DFT results

We ran r²SCAN on a Re_Al center in B2 NiAl in Pm-3m, #221 (remark: not checked against measurements) and found that its principal value of the isotropic elastic dipole tensor, P (positive = expansive) is 3.9 eV. When the elementary step cyclo[CH(SiH)CHCHCHCH]* ⟶ cyclo[CH(Si)CHCHCHCH]* + H* on the Ru/Si-terminated (110) facet of RuSi in the CsCl structure is calculated with rev-vdW-DF2 (remark: this method missed its lab check), the intrinsic activation energy of the surface step, from the adsorbed reactant is 0.67 eV. We ran r2SCAN+rVV10 on a free-standing (011) slab of polar orthorhombic (Pca21) HfO2 with 8 cation layers (c as polar axis, peroxo groups on both surfaces from 3 additional O per 37 Å² on each) (remark: not checked against measurements) and found that its cation layer 7–8 spacing change vs. bulk (layer 1 at the positive polar face) is -8.1 %. We ran r²SCAN on O trapped at a vacancy in W in Im-3m (O next to 5 W) (remark: not checked against measurements) and found that its interstitial O–vacancy binding energy without zero-point correction (positive = attractive) is 3.31 eV and its interstitial O–vacancy binding energy including zero-point energy (positive = attractive) is 3.36 eV. When layered hexagonal phase of Al0.67Sc0.33N with a boron cation fraction of 2.08%, constrained to stay flat (zero pressure, one Al31Sc16BN48 SQS) is calculated with LDA (remark: not checked against measurements), the energy above the wurtzite phase is 47.9 meV per formula unit. When the gas-phase reaction AlEt2Cl + HF → AlEt2F + HCl is calculated with ωB97M-V//PBE0-D3(BJ), the enthalpy of reaction at 298 K is -19.9 kJ mol⁻¹, the Gibbs free energy of reaction at 298 K and 1 bar is -22 kJ mol⁻¹, the Gibbs free energy of reaction at 500 K and 1 bar is -24 kJ mol⁻¹ and the Gibbs free energy of reaction at 700 K and 1 bar is -25 kJ mol⁻¹. We ran scalar-relativistic MP2 on an isolated system of one neutral argon atom and one neutral molybdenum atom (head-on impact, CM-frame energies, lowest electronic state obtained) (remark: not checked against measurements) and found that its classical turning point at 1000 eV is 0.557 Å and its classical turning point at 3000 eV is 0.381 Å. When a surface Mo atom (bonded to 10 Mo, and to Ti of the adsorbate; level with the adsorbate-free surface's top heavy atom) beside the adsorbed product of the step TiCl3* → TiCl2* + Cl* (earlier: TiCl4 dissociates at its bond to Cl) on bare Mo(110) (coverage 0.89 per nm²) is calculated with r2SCAN ΔSCF on r2SCAN+rVV10 geometries (remark: its lab check passed, but had no case like this; the product may have lower forms), the Mo 3d5/2 XPS peak position on a Fermi-referenced binding-energy scale calibrated with one measured line is 227.45 eV, the XPS chemical shift of Mo 3d5/2 from the substrate component is -0.45 eV, the Mo 3d5/2 BE shift from the substrate line (initial-state part only) is -0.44 eV and the final-state contribution to the Mo 3d5/2 core-level shift relative to the substrate peak is -0.01 eV. We ran HSE06 ΔSCF on r2SCAN geometries on an O atom (of a hydroxyl; neighbours Ga at 2.12 Å (which has 6 O), In at 2.18 Å (6 O), In at 2.33 Å (6 O); H at 0.978 Å; 0.98 Å from the defect) at interstitial H (charge +1; as a hydroxyl; nearest metals In at 2.6 Å, In at 2.8 Å, Ga at 2.8 Å, In at 2.9 Å and Ga at 3.1 Å) in a-In–Ga–Zn–O with cation ratio In:Ga:Zn = 2:1:1 (remark: a learned potential made the glass; without the cell's charged background, about 0.2 eV higher per unit of positive charge) and found that its XPS chemical shift ΔE_b of the O 1s level relative to its mean in the defect-free film is 2.10 eV. When a surface Ru atom (bonded to H and 9 Ru, and to C of the adsorbate; level with the adsorbate-free surface's top heavy atom) beside intact adsorbed Ru(EtCp)2 on bare Ru(0001) (coverage 0.99 per nm²) is calculated with PBEsol ΔSCF on r2SCAN+rVV10 geometries (remark: its lab check passed, but had no case like this; at best metastable, as a reacted form is lower), the Ru 3d5/2 XPS peak position on a Fermi-referenced binding-energy scale calibrated with one measured line is 279.74 eV and the XPS chemical shift of Ru 3d5/2 from the substrate component is -0.25 eV. We ran ωB97M-V//r2SCAN+rVV10 on the reaction HfCl4 → HfCl3* + Cl* on a-InGaZnO4 (6.9 OH/nm²) (simulation cell cross-section 1.16 nm²) (remark: not checked against measurements; one patch of a glass that a learned potential made; other bonds change too; the slab has a lower form) and found that its reaction energy to the adsorbed products relative to the separated reactants (annealed surface) is -3.40 eV. When the N vacancy at the intrinsic stacking fault on (111) in cubic GaN in F-43m, #216 (q = +1) is calculated with PBEsol on r2SCAN geometries (remark: not checked against measurements), the dopant segregation energy at the site closest to the fault plane, taken from the side of the polar fault with the lower dopant energy, negative values meaning segregation is favored is 0.134 eV and the minimum segregation energy over sites near the planar fault, for the side of the polar fault on which the defect has the lower energy, negative if bound to the fault is 0.013 eV. When dissociative electron attachment to gas-phase PdBr yielding Br⁻ and Pd is calculated with CCSD(T)//ωB97X-D3(BJ) (remark: not checked against measurements), the reaction threshold energy from thermochemistry at 0 K is -0.85 eV. When a Zn_Al center in alpha-Al2O3 in R-3c, #167 is calculated with HSE06 (remark: a lower state may be missing; a further charge may be stable; not checked against measurements), the most positive stable charge is 1 e and the lowest stable defect charge state is -1 e. We ran optB88-vdW//rev-vdW-DF2 on atomic H adsorbed on Si-terminated CoSi2(111) precovered with 13.5 Si per nm² (cell cross-section 1.12 nm^2) (remark: the same calculation in rev-vdW-DF2 missed its lab check on clean surfaces) and found that its reaction energy of formation from gaseous H2 is -0.41 eV and its ΔΔE_ads vs. clean surface (positive = weaker binding) is -0.10 eV. When an In atom (bonded to 6 O; 2.72 Å from the defect) at interstitial H (charge +1; as a hydroxyl; nearest metals Ga at 2.4 Å, Zn at 2.7 Å, In at 2.7 Å, Ga at 2.8 Å and In at 3.0 Å) in a-In–Ga–Zn–O with cation ratio In:Ga:Zn = 1:2:1 is calculated with LAK on r2SCAN geometries (remark: such values missed their lab check, which had only other elements; a learned potential made the glass), the ¹¹⁵In quadrupolar coupling constant C_Q is 233 MHz. We ran HSEsol on a Cu_Sn center in tetragonal rutile SnO2 (lowest formation energy configuration for each q) (remark: the spin is unsure; the supercell may bias an open shell's anisotropy; not checked against measurements) and found that its dE_f/dε for biaxial strain in the (001) plane, tension positive, q = 0 is 72 meV/% and its ∂E_form/∂ε for [100] uniaxial loading with free lateral relaxation, tensile strain positive, charge 0 is 14 meV/%. When the gas-phase dissociative electron attachment e⁻ + GaMe(OAc) → Ga(OAc)⁻ + CH3 is calculated with CCSD(T)//ωB97X-D3(BJ) (remark: not checked against measurements), the reaction threshold energy from thermochemistry at 0 K is 1.06 eV. When the gas-phase dissociation Ta(SiMe3)F4⁺ (rearranged) → Ta(SiMe3)F3 + F⁺ is calculated with ωB97M-V//ωB97X-D3(BJ) (remark: not checked against measurements), the reaction energy for dissociation at 0 K is 16.02 eV. We ran ωB97M-V//ωB97X-D3(BJ) on the gas-phase dissociation SnMe2Br2 → SnMe2Br + Br (remark: not checked against measurements) and found that its BDE at 0 K is 3.41 eV. We ran ωB97M-V//ωB97X-D3(BJ) on the gas-phase dissociation n-C5H12⁺ → CH3CH2CH2CH2CH2⁺ (rearranged) + H (parent molecule: pentane) (remark: not checked against measurements) and found that its reaction energy for dissociation at 0 K is 1.11 eV. We ran r²SCAN on the fcc Al Σ5(210)[001] symmetric tilt grain boundary with substitutional Hg (one Hg atom per 0.18 nm² of GB area, tension normal to the GB at 0 K, lateral lattice parameters fixed, 32-site bicrystal, minimum width 4.0 Å, GB spacing 15 Å) (remark: not checked against measurements) and found that its gain in theoretical tensile strength over the clean boundary (negative if weakened) is -38.8 %. We ran r2SCAN+rVV10 on the reaction O(surface) + 1/2 S2(g) → S(surface) + 1/2 O2(g) on rearranged form of bare β-Ga2O3(010), after replacing 7.3 O per nm² by S (1.37 nm² cell) (remark: not checked against measurements; a rebuilt layer, which a real surface needn't reach) and found that its ΔE_r averaged over coverage from 0 to this value is 0.88 eV. When antisite disorder in cubic RuAl in Pm-3m, #221 (long-range order parameter S = 0.75, with 1 fully ordered and 0 fully disordered) is calculated with PBEsol, the rms displacement u_rms of atoms from their lattice sites is 0.13 Å and the largest principal strain against the perfect crystal at equal volume (in any cell, uncertain by up to 2 points) is 0.4 %.